1. CH3CH2OH adsorbed on Ru(0001) precovered with 2.0 CH2CHCHCH2 per nm², 1.02 nm² cell: rev-vdW-DF2 (remark: this method missed its lab check on clean surfaces; it binds differently on the clean surface) adsorption energy penalty vs. the clean surface (positive = weaker binding) 0.20 eV